Relaxed structures from a DFT study of Ni(CH2CHCH2)2 adsorbed on Ni-terminated δ-Ni2Si(100) (axes b < a < c) precovered with 22.9 Ni per nm²

They can include metastable forms and reference structures, such as a clean host or a free molecule. Learned potentials proposed many of the starting structures, and made any amorphous part.

A slab (C6H10Ni73Si24, net moment 8.3 μB), relaxed in rev-vdW-DF2 with the first 32 atoms held:
113
Lattice="10.2355 0 0 -0.551 10.2207 0 0 0 25" pbc="T T F"
Ni 0.311 1.679 6
Ni 7.85 4.234 6
Ni 5.154 6.789 6
Ni 2.457 9.344 6
Ni 4.737 0.949 6.646
Ni 2.041 3.504 6.646
Ni 9.58 6.059 6.646
Ni 6.883 8.614 6.646
Si 9.008 0.055 6.872
Si 6.311 2.61 6.872
Si 3.615 5.165 6.872
Si 0.918 7.72 6.872
Si 2.542 1.332 7.232
Si -0.155 3.887 7.232
Si 7.384 6.443 7.232
Si 4.687 8.998 7.232
Ni 8.507 2.226 7.459
Ni 5.81 4.782 7.459
Ni 3.114 7.337 7.459
Ni 0.417 9.892 7.459
Ni 6.777 0.401 8.104
Ni 4.081 2.956 8.104
Ni 1.384 5.511 8.104
Ni 8.923 8.067 8.104
Ni 0.762 2.154 8.508
Ni 8.3 4.709 8.508
Ni 5.604 7.264 8.508
Ni 2.907 9.819 8.508
Ni 9.268 0.329 9.154
Ni 6.571 2.884 9.154
Ni 3.874 5.439 9.154
Ni 1.178 7.994 9.154
Si 4.974 1.218 9.369
Si 2.292 3.753 9.367
Si 9.808 6.323 9.383
Si 7.143 8.857 9.405
Si 8.768 2.494 9.714
Si 3.368 7.62 9.697
Si 6.077 5.058 9.764
Si 0.681 10.169 9.759
Ni 0.105 4.162 10.007
Ni 4.957 9.281 9.988
Ni 2.777 1.582 10.077
Ni 7.611 6.676 10.084
Ni 4.532 3.427 10.533
Ni 1.841 5.987 10.548
Ni 9.359 8.532 10.523
Ni 7.231 0.883 10.575
Ni 0.298 1.756 10.983
Ni 7.941 4.201 10.979
Ni 5.103 6.878 10.957
Ni 2.552 9.331 10.983
Ni 2.05 3.494 11.646
Ni 4.725 0.971 11.652
Ni 9.525 6.062 11.66
Ni 6.898 8.529 11.691
Si 0.92 7.718 11.847
Si 9.012 0.049 11.886
Si 6.332 2.631 11.91
Si 3.639 5.196 11.872
Ni 5.944 4.92 12.211
Ni 0.518 9.985 12.213
Si 4.702 9.032 12.333
Ni 8.514 2.213 12.427
Si -0.125 3.917 12.393
Ni 3.097 7.356 12.471
Si 2.651 1.459 12.59
Ni 4.267 3.169 12.944
Si 7.545 6.582 12.883
Ni 6.846 0.403 12.989
Ni 1.453 5.576 12.978
Ni 9.12 8.28 12.969
Ni 5.377 7.074 13.426
Ni 0.557 1.932 13.512
Ni 8.109 4.475 13.528
Ni 2.721 9.626 13.518
Ni 3.753 5.391 14.113
Ni 1.117 7.856 14.083
Ni 9.127 0.208 14.163
Ni 6.505 2.782 14.173
Ni 2.222 3.608 14.232
Ni 9.674 6.238 14.165
Ni 4.845 1.152 14.256
Ni 7.079 8.587 14.342
Ni 4.858 9.199 14.639
Ni 0.014 4.06 14.691
Ni 5.993 4.997 14.696
Ni 0.56 10.025 14.677
Ni 2.662 1.456 14.898
Ni 8.697 2.397 14.875
Ni 3.263 7.544 15.001
Ni 7.032 0.677 15.283
Ni 4.375 3.276 15.274
Ni 1.608 5.757 15.354
Ni 7.698 6.465 15.35
Ni 9.28 8.335 15.38
Ni 5.48 7.155 15.824
C 3.488 7.159 16.925
H 3.36 4.99 17.129
C 2.751 5.901 17.078
C 7.01 7.068 17.249
C 8.463 7.268 17.203
C 1.376 5.804 17.344
H 2.951 8.06 17.271
C 9.093 8.549 17.31
H 9.076 6.388 17.418
H 4.47 7.113 17.456
H 8.467 9.423 17.521
H 0.826 6.711 17.6
H 6.495 7.996 17.567
H 0.958 4.862 17.706
H -0.131 8.605 17.727
H 6.713 6.192 17.843

A slab (C6H10Ni73Si24, net moment 8 μB), relaxed in rev-vdW-DF2 with the first 32 atoms held:
113
Lattice="10.2355 0 0 -0.551 10.2207 0 0 0 25" pbc="T T F"
Ni 0.311 1.679 6
Ni 7.85 4.234 6
Ni 5.154 6.789 6
Ni 2.457 9.344 6
Ni 4.737 0.949 6.646
Ni 2.041 3.504 6.646
Ni 9.58 6.059 6.646
Ni 6.883 8.614 6.646
Si 9.008 0.055 6.872
Si 6.311 2.61 6.872
Si 3.615 5.165 6.872
Si 0.918 7.72 6.872
Si 2.542 1.332 7.232
Si -0.155 3.887 7.232
Si 7.384 6.443 7.232
Si 4.687 8.998 7.232
Ni 8.507 2.226 7.459
Ni 5.81 4.782 7.459
Ni 3.114 7.337 7.459
Ni 0.417 9.892 7.459
Ni 6.777 0.401 8.104
Ni 4.081 2.956 8.104
Ni 1.384 5.511 8.104
Ni 8.923 8.067 8.104
Ni 0.762 2.154 8.508
Ni 8.3 4.709 8.508
Ni 5.604 7.264 8.508
Ni 2.907 9.819 8.508
Ni 9.268 0.329 9.154
Ni 6.571 2.884 9.154
Ni 3.874 5.439 9.154
Ni 1.178 7.994 9.154
Si 4.972 1.198 9.323
Si 2.288 3.756 9.373
Si 9.822 6.322 9.375
Si 7.123 8.869 9.364
Si 8.774 2.506 9.722
Si 3.376 7.607 9.734
Si 6.071 5.057 9.751
Si 0.672 10.166 9.757
Ni 2.776 1.582 10.047
Ni 0.104 4.159 10.017
Ni 7.627 6.704 10.039
Ni 4.931 9.249 10.039
Ni 7.243 0.866 10.521
Ni 4.51 3.434 10.527
Ni 9.365 8.535 10.548
Ni 1.835 5.985 10.566
Ni 0.308 1.734 10.988
Ni 7.904 4.247 10.975
Ni 5.169 6.818 10.987
Ni 2.493 9.347 10.975
Ni 4.725 0.934 11.572
Ni 6.852 8.613 11.643
Ni 2.051 3.474 11.663
Ni 9.565 6.06 11.665
Si 6.322 2.606 11.783
Si 9.013 0.07 11.869
Si 3.618 5.175 11.877
Si 0.922 7.723 11.861
Ni 5.865 4.823 12.312
Ni 0.464 9.948 12.295
Ni 8.541 2.274 12.437
Si -0.101 3.928 12.392
Ni 3.141 7.369 12.398
Si 2.647 1.405 12.544
Si 7.422 6.525 12.457
Si 4.74 9.094 12.549
Ni 6.903 0.521 12.931
Ni 4.227 3.093 12.963
Ni 1.474 5.577 13.01
Ni 9.002 8.2 12.972
Ni 0.601 1.951 13.522
Ni 8.137 4.552 13.489
Ni 5.383 7.099 13.528
Ni 2.678 9.577 13.496
Ni 4.865 1.039 14.011
Ni 6.504 2.796 13.991
Ni 9.132 0.291 14.116
Ni 3.798 5.305 14.105
Ni 1.048 7.887 14.084
Ni 2.267 3.572 14.33
Ni 9.705 6.237 14.345
Ni 6.953 8.831 14.268
Ni 0.058 4.061 14.665
Ni 6.002 4.958 14.744
Ni 7.504 6.66 14.745
Ni 0.547 10.077 14.756
Ni 2.743 1.413 14.92
Ni 8.658 2.472 14.924
Ni 3.227 7.484 14.876
Ni 4.796 9.168 15.037
Ni 1.683 5.734 15.343
Ni 9.147 8.414 15.277
Ni 7.015 0.78 15.369
Ni 4.489 3.144 15.379
Ni 4.748 0.899 16.327
H 8.095 3.035 16.668
C 2.899 8.24 16.714
H 1.927 8.75 16.704
C 7.856 1.939 16.79
H 5.613 3.595 16.845
C 2.882 6.805 16.758
C 4.061 9.103 16.937
H 3.769 6.273 17.117
H 1.917 6.354 17.131
C 5.365 2.563 17.244
H 8.665 1.397 17.294
C 6.53 1.683 17.341
H 4.942 8.597 17.365
H 3.767 9.959 17.638
H 4.738 2.64 18.142
H 6.522 0.964 18.169

A slab (C6H10Ni73Si24, net moment 8.3 μB), relaxed in rev-vdW-DF2 with the first 32 atoms held:
113
Lattice="10.2355 0 0 -0.551 10.2207 0 0 0 25" pbc="T T F"
Ni 0.311 1.679 6
Ni 7.85 4.234 6
Ni 5.154 6.789 6
Ni 2.457 9.344 6
Ni 4.737 0.949 6.646
Ni 2.041 3.504 6.646
Ni 9.58 6.059 6.646
Ni 6.883 8.614 6.646
Si 9.008 0.055 6.872
Si 6.311 2.61 6.872
Si 3.615 5.165 6.872
Si 0.918 7.72 6.872
Si 2.542 1.332 7.232
Si -0.155 3.887 7.232
Si 7.384 6.443 7.232
Si 4.687 8.998 7.232
Ni 8.507 2.226 7.459
Ni 5.81 4.782 7.459
Ni 3.114 7.337 7.459
Ni 0.417 9.892 7.459
Ni 6.777 0.401 8.104
Ni 4.081 2.956 8.104
Ni 1.384 5.511 8.104
Ni 8.923 8.067 8.104
Ni 0.762 2.154 8.508
Ni 8.3 4.709 8.508
Ni 5.604 7.264 8.508
Ni 2.907 9.819 8.508
Ni 9.268 0.329 9.154
Ni 6.571 2.884 9.154
Ni 3.874 5.439 9.154
Ni 1.178 7.994 9.154
Si 9.821 6.307 9.333
Si 4.983 1.204 9.371
Si 2.277 3.765 9.358
Si 7.125 8.868 9.373
Si 8.773 2.493 9.745
Si 6.069 5.054 9.743
Si 3.375 7.619 9.748
Si 0.674 10.17 9.726
Ni 2.788 1.6 10.018
Ni 7.631 6.7 10.028
Ni 4.934 9.259 10.041
Ni 0.084 4.132 10.055
Ni 4.522 3.424 10.542
Ni 1.833 5.985 10.512
Ni 9.366 8.551 10.544
Ni 7.234 0.862 10.556
Ni 0.343 1.672 11.003
Ni 7.875 4.25 10.969
Ni 5.192 6.821 10.978
Ni 2.452 9.397 10.987
Ni 2.007 3.503 11.634
Ni 9.574 6.042 11.591
Ni 4.726 0.932 11.658
Ni 6.884 8.592 11.659
Si 6.318 2.603 11.829
Si 0.916 7.735 11.84
Si 9.014 0.055 11.89
Si 3.623 5.172 11.853
Ni 5.84 4.807 12.318
Ni 3.167 7.401 12.307
Si 2.561 1.388 12.408
Ni 8.549 2.272 12.378
Si 7.462 6.49 12.475
Si 4.755 9.056 12.461
Ni 0.442 9.927 12.451
Si -0.076 3.988 12.583
Ni 1.544 5.662 12.903
Ni 6.888 0.489 12.998
Ni 4.143 3.052 12.954
Ni 9.033 8.163 12.986
Ni 8.083 4.476 13.48
Ni 5.443 7.054 13.508
Ni 2.727 9.639 13.512
Ni 0.536 1.985 13.555
Ni 6.443 2.779 14.05
Ni 9.753 6.125 14.044
Ni 9.207 0.19 14.113
Ni 3.775 5.366 14.119
Ni 1.095 7.917 14.073
Ni 2.116 3.718 14.235
Ni 4.873 1.107 14.316
Ni 7.058 8.721 14.304
Ni 2.667 1.538 14.691
Ni 5.966 4.959 14.773
Ni 7.595 6.549 14.822
Ni 3.287 7.536 14.778
Ni 4.866 9.159 14.752
Ni 8.62 2.392 14.868
Ni 0.608 10.055 14.959
Ni -0.021 4.05 15.078
Ni 7.064 0.66 15.337
Ni 4.315 3.274 15.255
Ni 1.651 5.855 15.277
Ni 9.25 8.243 15.408
Ni 9.641 6.029 16.352
H 7.348 3.815 16.628
C 8.285 3.246 16.682
C 8.186 1.815 16.754
C 0.581 9.924 16.914
C 9.489 4.031 16.967
H 7.189 1.424 17.106
H 1.063 0.759 17.214
H 9.036 1.286 17.19
C 9.639 9.121 17.165
H 1.546 9.463 17.169
H 0.094 3.459 17.393
H 8.702 9.648 17.369
C 9.649 7.716 17.499
H 9.251 4.878 17.694
H 0.398 7.336 17.841
H 8.805 7.415 18.134

A slab (C6H10Ni73Si24, net moment 8.7 μB), relaxed in rev-vdW-DF2 with the first 32 atoms held:
113
Lattice="10.2355 0 0 -0.551 10.2207 0 0 0 25" pbc="T T F"
Ni 0.311 1.679 6
Ni 7.85 4.234 6
Ni 5.154 6.789 6
Ni 2.457 9.344 6
Ni 4.737 0.949 6.646
Ni 2.041 3.504 6.646
Ni 9.58 6.059 6.646
Ni 6.883 8.614 6.646
Si 9.008 0.055 6.872
Si 6.311 2.61 6.872
Si 3.615 5.165 6.872
Si 0.918 7.72 6.872
Si 2.542 1.332 7.232
Si -0.155 3.887 7.232
Si 7.384 6.443 7.232
Si 4.687 8.998 7.232
Ni 8.507 2.226 7.459
Ni 5.81 4.782 7.459
Ni 3.114 7.337 7.459
Ni 0.417 9.892 7.459
Ni 6.777 0.401 8.104
Ni 4.081 2.956 8.104
Ni 1.384 5.511 8.104
Ni 8.923 8.067 8.104
Ni 0.762 2.154 8.508
Ni 8.3 4.709 8.508
Ni 5.604 7.264 8.508
Ni 2.907 9.819 8.508
Ni 9.268 0.329 9.154
Ni 6.571 2.884 9.154
Ni 3.874 5.439 9.154
Ni 1.178 7.994 9.154
Si 7.129 8.867 9.349
Si 4.982 1.209 9.357
Si 2.281 3.767 9.36
Si 9.824 6.314 9.369
Si 6.068 5.054 9.746
Si 3.367 7.612 9.74
Si 0.678 10.167 9.722
Si 8.77 2.497 9.751
Ni 2.789 1.598 10.008
Ni 0.09 4.145 10.036
Ni 7.634 6.7 10.027
Ni 4.933 9.258 10.008
Ni 7.221 0.867 10.537
Ni 4.525 3.421 10.546
Ni 9.389 8.535 10.549
Ni 1.82 5.997 10.561
Ni 0.36 1.675 10.995
Ni 7.877 4.265 10.985
Ni 5.17 6.826 10.979
Ni 2.446 9.363 10.982
Ni 4.715 0.93 11.636
Ni 2.021 3.509 11.641
Ni 6.893 8.596 11.622
Ni 9.578 6.055 11.654
Si 9.021 0.049 11.846
Si 3.613 5.171 11.839
Si 6.307 2.604 11.868
Si 0.926 7.741 11.915
Ni 8.54 2.253 12.32
Ni 5.833 4.808 12.332
Si 2.571 1.391 12.395
Si 7.438 6.492 12.442
Ni 3.148 7.366 12.396
Si 4.746 9.031 12.388
Si -0.106 3.945 12.459
Ni 0.442 9.934 12.493
Ni 6.849 0.502 12.941
Ni 4.166 3.032 12.961
Ni 1.477 5.63 12.993
Ni 9.043 8.165 12.983
Ni 0.584 1.984 13.525
Ni 8.12 4.521 13.503
Ni 5.431 7.067 13.496
Ni 2.751 9.654 13.455
Ni 9.208 0.249 14.063
Ni 6.485 2.801 14.122
Ni 3.798 5.358 14.064
Ni 1.098 7.975 14.146
Ni 7.059 8.779 14.208
Ni 2.199 3.682 14.276
Ni 9.753 6.244 14.29
Ni 4.894 1.115 14.378
Ni 2.684 1.511 14.725
Ni 7.55 6.617 14.747
Ni 4.899 9.151 14.688
Ni 8.69 2.427 14.773
Ni 0.013 4.077 14.764
Ni 5.989 4.974 14.791
Ni 3.307 7.492 14.922
Ni 0.53 10.147 15.106
Ni 7.101 0.702 15.251
Ni 4.355 3.284 15.28
Ni 1.689 5.819 15.339
Ni 9.154 8.363 15.376
Ni 2.864 9.663 15.838
C 2.952 6.849 16.766
C 0.478 0.184 16.966
H 0.221 1.249 17.021
H 3.944 6.445 17.016
H 2.171 6.089 17.097
C 9.02 9.507 17.095
H 8.032 9.989 17.051
C 2.652 8.18 17.313
C 9.044 8.125 17.366
H 1.617 8.334 17.625
H 4.665 8.953 17.587
C 3.594 9.173 17.64
H 0.799 10.163 17.587
H -0.273 7.62 17.678
H 8.119 7.622 17.659
H 3.31 9.989 18.313

A slab (C6H10Ni73Si24, net moment 8.4 μB), relaxed in rev-vdW-DF2 with the first 32 atoms held:
113
Lattice="10.2355 0 0 -0.551 10.2207 0 0 0 25" pbc="T T F"
Ni 0.311 1.679 6
Ni 7.85 4.234 6
Ni 5.154 6.789 6
Ni 2.457 9.344 6
Ni 4.737 0.949 6.646
Ni 2.041 3.504 6.646
Ni 9.58 6.059 6.646
Ni 6.883 8.614 6.646
Si 9.008 0.055 6.872
Si 6.311 2.61 6.872
Si 3.615 5.165 6.872
Si 0.918 7.72 6.872
Si 2.542 1.332 7.232
Si -0.155 3.887 7.232
Si 7.384 6.443 7.232
Si 4.687 8.998 7.232
Ni 8.507 2.226 7.459
Ni 5.81 4.782 7.459
Ni 3.114 7.337 7.459
Ni 0.417 9.892 7.459
Ni 6.777 0.401 8.104
Ni 4.081 2.956 8.104
Ni 1.384 5.511 8.104
Ni 8.923 8.067 8.104
Ni 0.762 2.154 8.508
Ni 8.3 4.709 8.508
Ni 5.604 7.264 8.508
Ni 2.907 9.819 8.508
Ni 9.268 0.329 9.154
Ni 6.571 2.884 9.154
Ni 3.874 5.439 9.154
Ni 1.178 7.994 9.154
Si 4.994 1.192 9.387
Si 2.278 3.775 9.369
Si 9.833 6.31 9.371
Si 7.113 8.876 9.36
Si 6.074 5.051 9.717
Si 0.675 10.179 9.693
Si 8.771 2.501 9.763
Si 3.374 7.612 9.762
Ni 2.807 1.614 9.991
Ni 7.648 6.715 10.003
Ni 0.082 4.138 10.07
Ni 4.914 9.232 10.09
Ni 7.218 0.862 10.526
Ni 1.826 5.988 10.545
Ni 9.399 8.547 10.544
Ni 4.529 3.44 10.564
Ni 0.398 1.658 10.991
Ni 7.845 4.304 10.982
Ni 5.242 6.765 10.979
Ni 2.394 9.426 10.97
Ni 6.862 8.615 11.626
Ni 4.743 0.884 11.666
Ni 2.023 3.521 11.652
Ni 9.588 6.049 11.652
Si 9.024 0.053 11.853
Si 6.315 2.607 11.861
Si 3.627 5.18 11.899
Si 0.934 7.756 11.919
Ni 8.594 2.309 12.242
Ni 3.224 7.448 12.21
Si 2.554 1.36 12.343
Ni 5.817 4.774 12.416
Si 7.408 6.473 12.392
Ni 0.41 9.923 12.538
Si -0.057 4.003 12.561
Si 4.845 9.117 12.715
Ni 6.959 0.603 12.975
Ni 4.143 2.966 12.967
Ni 1.552 5.709 12.969
Ni 8.995 8.127 12.954
Ni 2.707 9.602 13.435
Ni 0.566 1.973 13.53
Ni 8.103 4.502 13.51
Ni 5.396 7.043 13.524
Ni 9.197 0.215 14.079
Ni 6.44 2.772 14.122
Ni 6.994 8.795 14.137
Ni 3.806 5.313 14.159
Ni 1.045 7.962 14.172
Ni 4.912 0.95 14.277
Ni 2.155 3.686 14.269
Ni 9.751 6.193 14.27
Ni 2.695 1.503 14.64
Ni 8.648 2.378 14.717
Ni 7.535 6.626 14.689
Ni 3.27 7.498 14.706
Ni -0.032 4.03 14.867
Ni 5.999 4.951 14.866
Ni 0.529 10.106 15.101
Ni 4.965 9.011 15.17
Ni 4.341 3.217 15.26
Ni 1.67 5.808 15.297
Ni 9.119 8.348 15.32
Ni 7.092 0.7 15.395
Ni 2.773 9.655 15.818
C -0.34 9.56 17.029
C 4.633 9.68 17.036
H 9.803 0.214 17.141
C 5.963 0.702 17.127
H 5.379 1.631 17.145
C 1.102 9.821 17.067
C 9.316 8.276 17.26
C 7.34 0.777 17.388
H 5.166 8.782 17.406
H -0.263 7.444 17.536
H 1.65 8.946 17.475
H 1.905 0.543 17.575
H 3.676 9.765 17.596
H 7.778 1.727 17.705
H 8.304 8.217 17.676
H 7.317 10.093 17.695

A slab (C6H10Ni73Si24, net moment 8.5 μB), relaxed in rev-vdW-DF2 with the first 32 atoms held:
113
Lattice="10.2355 0 0 -0.551 10.2207 0 0 0 25" pbc="T T F"
Ni 0.311 1.679 6
Ni 7.85 4.234 6
Ni 5.154 6.789 6
Ni 2.457 9.344 6
Ni 4.737 0.949 6.646
Ni 2.041 3.504 6.646
Ni 9.58 6.059 6.646
Ni 6.883 8.614 6.646
Si 9.008 0.055 6.872
Si 6.311 2.61 6.872
Si 3.615 5.165 6.872
Si 0.918 7.72 6.872
Si 2.542 1.332 7.232
Si -0.155 3.887 7.232
Si 7.384 6.443 7.232
Si 4.687 8.998 7.232
Ni 8.507 2.226 7.459
Ni 5.81 4.782 7.459
Ni 3.114 7.337 7.459
Ni 0.417 9.892 7.459
Ni 6.777 0.401 8.104
Ni 4.081 2.956 8.104
Ni 1.384 5.511 8.104
Ni 8.923 8.067 8.104
Ni 0.762 2.154 8.508
Ni 8.3 4.709 8.508
Ni 5.604 7.264 8.508
Ni 2.907 9.819 8.508
Ni 9.268 0.329 9.154
Ni 6.571 2.884 9.154
Ni 3.874 5.439 9.154
Ni 1.178 7.994 9.154
Si 7.121 8.878 9.347
Si 4.978 1.206 9.369
Si 2.291 3.757 9.364
Si 9.828 6.318 9.355
Si 8.767 2.503 9.725
Si 6.071 5.051 9.733
Si 3.372 7.608 9.748
Si 0.672 10.168 9.751
Ni 2.785 1.589 10.039
Ni 0.098 4.148 10.007
Ni 7.632 6.706 9.996
Ni 4.928 9.26 10.03
Ni 7.218 0.895 10.545
Ni 1.826 5.979 10.547
Ni 9.365 8.536 10.54
Ni 4.542 3.418 10.553
Ni 0.309 1.724 10.995
Ni 7.856 4.225 10.989
Ni 5.192 6.798 10.982
Ni 2.481 9.371 10.986
Ni 2.05 3.483 11.645
Ni 9.56 6.037 11.629
Ni 6.861 8.627 11.617
Ni 4.73 0.947 11.654
Si 9.002 0.068 11.845
Si 3.623 5.162 11.846
Si 6.325 2.617 11.925
Si 0.91 7.714 11.873
Ni 3.138 7.362 12.332
Ni 0.441 9.925 12.33
Si -0.099 3.918 12.385
Ni 5.836 4.814 12.427
Si 7.404 6.502 12.358
Si 2.599 1.385 12.465
Ni 8.55 2.256 12.487
Si 4.735 9.058 12.452
Ni 9.013 8.136 12.944
Ni 6.873 0.532 12.976
Ni 4.2 3.065 13.004
Ni 1.449 5.6 12.962
Ni 8.155 4.558 13.44
Ni 0.603 1.971 13.528
Ni 5.414 7.085 13.501
Ni 2.73 9.63 13.505
Ni 9.192 0.273 14.063
Ni 3.8 5.355 14.07
Ni 1.102 7.91 14.126
Ni 6.555 2.821 14.152
Ni 7.034 8.81 14.201
Ni 4.918 1.135 14.272
Ni 2.218 3.669 14.275
Ni 9.749 6.232 14.403
Ni 0.024 4.041 14.707
Ni 7.54 6.679 14.651
Ni 2.734 1.51 14.771
Ni 3.299 7.522 14.792
Ni 4.846 9.174 14.762
Ni 0.608 10.097 14.78
Ni 5.97 5.015 14.928
Ni 8.731 2.374 15.104
Ni 1.707 5.799 15.279
Ni 9.206 8.419 15.252
Ni 7.067 0.625 15.37
Ni 4.362 3.293 15.391
Ni 8.171 4.659 15.779
C 6.319 4.908 16.879
C 8.77 1.984 17.04
H 8.435 10.05 16.982
C 8.239 0.63 17.083
C 5.448 3.749 17.123
H 9.847 2.063 17.242
H 5.891 5.882 17.164
C 6.907 0.242 17.335
H 5.961 2.805 17.315
C 4.055 3.791 17.314
H 3.541 4.755 17.378
H 7.315 4.817 17.418
H 6.147 9.409 17.538
H 8.185 2.731 17.596
H 6.179 0.943 17.752
H 3.547 2.946 17.786
